LiMo<sub>2</sub>N<sub>3</sub> in P6<sub>3</sub>22 by r2SCAN => crystallographic density D<sub>x</sub> 6.95 g/cc, E<sub>hull</sub> (compound itself excluded from the hull) -130 meV/atom, E<sub>coh</sub> 5.33 eV atom⁻¹
Sc2CuAl3 in R-3m by r2SCAN => crystallographic density D<sub>x</sub> 3.81 g/cc, E<sub>hull</sub> (compound itself excluded from the hull) -7 meV/atom, E<sub>coh</sub> 4.31 eV atom⁻¹, density of states at the Fermi level 0.66 per eV per atom
HfW<sub>2</sub>O<sub>8</sub> (hafnium tungstate) in C2/c by r2SCAN => crystallographic density D<sub>x</sub> 7.79 g/cc, E<sub>hull</sub> (compound itself excluded from the hull) 24 meV/atom, E<sub>coh</sub> 6.79 eV atom⁻¹
Cs<sub>2</sub>LiAlAs<sub>2</sub> in Pmmn by r2SCAN+rVV10 => crystallographic density D<sub>x</sub> 3.97 g/cc, E<sub>hull</sub> (compound itself excluded from the hull) 155 meV/atom, E<sub>coh</sub> 2.82 eV atom⁻¹
Mn<sub>2</sub>In<sub>2</sub>Ti<sub>4</sub>N<sub>5</sub> in P-3m1 by r2SCAN => crystallographic density D<sub>x</sub> 6.37 g/cc, E<sub>hull</sub> (compound itself excluded from the hull) 41 meV/atom, E<sub>coh</sub> 5.42 eV atom⁻¹, density of states at the Fermi level 0.36 per eV per atom
Al<sub>3</sub>UMo<sub>4</sub>O<sub>20</sub> in P-1 by r2SCAN+U => crystallographic density D<sub>x</sub> 4.04 g/cc, E<sub>hull</sub> (compound itself excluded from the hull) 114 meV/atom
Hf<sub>3</sub>Pt<sub>12</sub>In in P4/mmm by r2SCAN => crystallographic density D<sub>x</sub> 19.33 g/cc, E<sub>hull</sub> (compound itself excluded from the hull) -2 meV/atom, E<sub>coh</sub> 6.61 eV atom⁻¹, density of states at the Fermi level 0.29 per eV per atom
Ti<sub>6</sub>Au<sub>3</sub>Tl in P-6m2 by r2SCAN+rVV10 => crystallographic density D<sub>x</sub> 10.06 g/cc, E<sub>hull</sub> (compound itself excluded from the hull) 349 meV/atom, E<sub>coh</sub> 4.33 eV atom⁻¹, density of states at the Fermi level 0.59 per eV per atom
FeCoAl<sub>2</sub> in Fm-3m, ISPIN = 1 by r2SCAN => crystallographic density D<sub>x</sub> 6.17 g/cc, E<sub>coh</sub> 4.47 eV atom⁻¹, density of states at the Fermi level 0.536 per eV per atom
Cu<sub>3</sub>PS<sub>4</sub> (copper(I) tetrathiophosphate) in I-42m by r2SCAN+rVV10 => crystallographic density D<sub>x</sub> 4.28 g/cc, E<sub>hull</sub> (compound itself excluded from the hull) 7 meV/atom, E<sub>coh</sub> 3.90 eV atom⁻¹
ScTiN2 in Fd-3m by r2SCAN => crystallographic density D<sub>x</sub> 4.87 g/cc, E<sub>hull</sub> (compound itself excluded from the hull) -2 meV/atom, E<sub>coh</sub> 6.64 eV atom⁻¹, density of states at the Fermi level 0.30 per eV per atom
CaCdTe<sub>2</sub> in R-3m by r2SCAN+rVV10 => crystallographic density D<sub>x</sub> 5.65 g/cc, E<sub>hull</sub> (compound itself excluded from the hull) 107 meV/atom, E<sub>coh</sub> 3.24 eV atom⁻¹